1. K3AlO3 (space group C2/m): r2SCAN meta-GGA ρ 2.66 g cm⁻³, formation energy ΔEcp relative to the most competing phases -20 meV/atom, cohesion energy 4.27 eV atom⁻¹
2. distorted 1T-niobium(IV) telluride: r²SCAN+rVV10 ρ 7.23 g cm⁻³, formation energy ΔEcp relative to the most competing phases -52 meV/atom, cohesion energy 4.47 eV atom⁻¹, density of states at the Fermi energy 0.37 per eV per atom; vs measured: density 7.6 g/cm³
3. La10Si8O3 (space group P6/mmm, No. 191): r2SCAN meta-GGA ρ 5.65 g cm⁻³, formation energy ΔEcp relative to the most competing phases 8 meV/atom, cohesion energy 5.54 eV atom⁻¹, density of states at the Fermi energy 0.50 per eV per atom
4. Aurivillius-phase strontium bismuth niobium oxide (space group Cmc21, No. 36): r2SCAN meta-GGA ρ 7.13 g cm⁻³, formation energy ΔEcp relative to the most competing phases -18 meV/atom, cohesion energy 5.69 eV atom⁻¹; vs measured: density 7.275 g/cm³ (from XRD lattice parameters)
5. ScIr3B (space group Pm-3m): r2SCAN meta-GGA ρ 15.05 g cm⁻³, formation energy ΔEcp relative to the most competing phases 92 meV/atom, cohesion energy 7.02 eV atom⁻¹, density of states at the Fermi energy 0.42 per eV per atom
6. rock-salt ThGe: r2SCAN meta-GGA ρ 8.95 g cm⁻³, formation energy ΔEcp relative to the most competing phases -157 meV/atom, cohesion energy 5.81 eV atom⁻¹, density of states at the Fermi energy 0.23 per eV per atom; vs measured: density 9.15 g/cm³ (NaCl type, pycnometry)
7. Ge5Te4Se (space group I4/mmm, No. 139): r²SCAN+rVV10 ρ 6.24 g cm⁻³, formation energy ΔEcp relative to the most competing phases 70 meV/atom, cohesion energy 3.34 eV atom⁻¹
8. SrAu2Al2 (space group I4/mmm, No. 139): r2SCAN meta-GGA ρ 8.29 g cm⁻³, formation energy ΔEcp relative to the most competing phases -18 meV/atom, cohesion energy 3.87 eV atom⁻¹, density of states at the Fermi energy 0.49 per eV per atom
9. Ta2Ni9Cu (space group P4/mmm, No. 123): r2SCAN meta-GGA ρ 11.41 g cm⁻³, formation energy ΔEcp relative to the most competing phases 14 meV/atom, cohesion energy 5.35 eV atom⁻¹, density of states at the Fermi energy 0.44 per eV per atom
10. scandium(III) oxide (space group R-3c, No. 167): r2SCAN meta-GGA ρ 3.92 g cm⁻³, formation energy ΔEcp relative to the most competing phases 37 meV/atom, cohesion energy 7.14 eV atom⁻¹; vs measured: Sc2O3 (Ia-3): density 3.86 g/cm³ (calculated theoretical (pore-free) density), cohesive energy 7.07 eV per atom (heats of formation)
11. hcp zinc metal (space group P63/mmc, No. 194), spin-unpolarized: r2SCAN meta-GGA ρ 7.57 g cm⁻³, cohesion energy 1.47 eV atom⁻¹, density of states at the Fermi energy 0.183 per eV per atom; vs measured: Zn (P63/mmc): cohesive energy 130.5 kJ/mol (heat of sublimation); Zn (hcp, P63/mmc): density 7133 kg/m³ (298 K)
12. Mg2InSbO6 (space group R3, No. 146): r2SCAN meta-GGA ρ 5.65 g cm⁻³, formation energy ΔEcp relative to the most competing phases -3 meV/atom, cohesion energy 4.79 eV atom⁻¹; vs measured: Mg2InSbO6 (rhombohedral Mg3TeO6 type, R-3): density 5.43 g/cm³ (X-ray density)
13. Zr2Ag3 (space group P4/nmm, No. 129): r2SCAN meta-GGA ρ 8.69 g cm⁻³, formation energy ΔEcp relative to the most competing phases 15 meV/atom, cohesion energy 4.08 eV atom⁻¹, density of states at the Fermi energy 0.31 per eV per atom
14. bismuth orthoniobate (space group Pnna, No. 52): r2SCAN meta-GGA ρ 7.24 g cm⁻³, formation energy ΔEcp relative to the most competing phases -38 meV/atom, cohesion energy 5.65 eV atom⁻¹; vs measured: BiNbO4 (phase not stated): density 7.297 g/cm³ (from XRD lattice parameters)
15. TiNi4P2 (space group P42/mnm, No. 136): r2SCAN meta-GGA ρ 7.09 g cm⁻³, formation energy ΔEcp relative to the most competing phases 15 meV/atom, cohesion energy 5.02 eV atom⁻¹, density of states at the Fermi energy 0.73 per eV per atom
16. ZrSb (space group P213): r2SCAN meta-GGA ρ 7.75 g cm⁻³, formation energy ΔEcp relative to the most competing phases 9 meV/atom, cohesion energy 4.92 eV atom⁻¹, density of states at the Fermi energy 0.44 per eV per atom
17. Ni2Ir (space group Cmcm, No. 63): r2SCAN meta-GGA ρ 14.39 g cm⁻³, formation energy ΔEcp relative to the most competing phases 47 meV/atom, cohesion energy 5.44 eV atom⁻¹, density of states at the Fermi energy 1.28 per eV per atom
18. NbRhSb (space group Pnma, No. 62): r²SCAN+rVV10 ρ 9.97 g cm⁻³, formation energy ΔEcp relative to the most competing phases 191 meV/atom, cohesion energy 5.53 eV atom⁻¹, density of states at the Fermi energy 0.32 per eV per atom
19. CdIn2GeN4 (space group Pmn21, No. 31): r2SCAN meta-GGA ρ 6.81 g cm⁻³, formation energy ΔEcp relative to the most competing phases -3 meV/atom, cohesion energy 3.72 eV atom⁻¹
20. ScTi4N5 (space group C2/m, No. 12): r2SCAN meta-GGA ρ 5.19 g cm⁻³, formation energy ΔEcp relative to the most competing phases 6 meV/atom, cohesion energy 6.66 eV atom⁻¹, density of states at the Fermi energy 0.35 per eV per atom
21. Fe3Co2Al3 (space group R3m): r2SCAN meta-GGA ρ 6.58 g cm⁻³, formation energy ΔEcp relative to the most competing phases 112 meV/atom, cohesion energy 4.53 eV atom⁻¹, density of states at the Fermi energy 0.31 per eV per atom
22. CaBi2 (space group Cmcm): r²SCAN+rVV10 ρ 8.30 g cm⁻³, formation energy ΔEcp relative to the most competing phases -15 meV/atom, cohesion energy 3.08 eV atom⁻¹, density of states at the Fermi energy 0.29 per eV per atom
23. MgZnS2 (space group P-4m2): r2SCAN meta-GGA ρ 3.03 g cm⁻³, formation energy ΔEcp relative to the most competing phases 31 meV/atom, cohesion energy 3.57 eV atom⁻¹
24. dolomite-type barium titanium borate: r2SCAN meta-GGA ρ 4.18 g cm⁻³, formation energy ΔEcp relative to the most competing phases -13 meV/atom, cohesion energy 6.64 eV atom⁻¹
25. ScZrN2 (space group R-3m): r2SCAN meta-GGA ρ 5.82 g cm⁻³, formation energy ΔEcp relative to the most competing phases 11 meV/atom, cohesion energy 6.92 eV atom⁻¹, density of states at the Fermi energy 0.24 per eV per atom
26. Sc5HfN5 (space group C2/m, No. 12): r2SCAN meta-GGA ρ 5.71 g cm⁻³, formation energy ΔEcp relative to the most competing phases 28 meV/atom, cohesion energy 6.56 eV atom⁻¹, density of states at the Fermi energy 0.28 per eV per atom
27. chalcopyrite BeSnAs2: r²SCAN+rVV10 ρ 5.24 g cm⁻³, formation energy ΔEcp relative to the most competing phases -77 meV/atom, cohesion energy 3.62 eV atom⁻¹
28. USc5C5 (space group C2/m, No. 12): r2SCAN meta-GGA ρ 5.39 g cm⁻³, formation energy ΔEcp relative to the most competing phases -11 meV/atom, cohesion energy 6.40 eV atom⁻¹, density of states at the Fermi energy 0.11 per eV per atom
29. CaCd(CO3)2 (space group R-3): r2SCAN meta-GGA ρ 3.81 g cm⁻³, formation energy ΔEcp relative to the most competing phases 0 meV/atom, cohesion energy 5.51 eV atom⁻¹
30. CaZn2As2 (space group P-3m1, No. 164): r2SCAN meta-GGA ρ 5.12 g cm⁻³, formation energy ΔEcp relative to the most competing phases -95 meV/atom, cohesion energy 2.96 eV atom⁻¹; vs measured: density 5.06 g/cm³ (CaAl2Si2 type, X-ray density, X-ray diffraction)
31. TiGe (space group Pnma, No. 62): r2SCAN meta-GGA ρ 6.28 g cm⁻³, formation energy ΔEcp relative to the most competing phases 35 meV/atom, cohesion energy 4.91 eV atom⁻¹, density of states at the Fermi energy 0.22 per eV per atom; vs measured: TiGe (orthorhombic, Pmm2): density 5.86 g/cm³
32. CuScSeS (space group C2/m, No. 12): r2SCAN meta-GGA ρ 4.65 g cm⁻³, formation energy ΔEcp relative to the most competing phases 1 meV/atom, cohesion energy 4.74 eV atom⁻¹